DFT results

Y3Sc3In2N8 (P2/m), P substitutional on N (P_N) (next to 1 In, 2 Sc and 3 Y), 1 in every 16 substituted; GGA-PBEsol; calculated largest energy gap near the Fermi level: 0.382 eV; calculated energy of the lowest unoccupied state relative to the highest occupied state: 0.382 eV